When a loss peak (mostly the umbrella of CH3 bonded to Si) in the infrared difference spectrum (after less before, reacting groups only, field normal to the surface, 20 cm-1 line width) of the step O-SiMe3* + SiH2(NEt2)2 → O-SiH2(NEt2)* + SiMe3(NEt2) (earlier: SiMe3(NMe2) binds at O-H and loses NMe2 as HNMe2) on α-cristobalite SiO2(101) with 4.9 single silanols per nm² (1.6 nm² cell) is calculated with r2SCAN+rVV10 (remark: not checked against measurements; the product may have lower forms), the decrease in IR intensity per cell (single-line equivalent, matched by peak height) is 16 km/mol.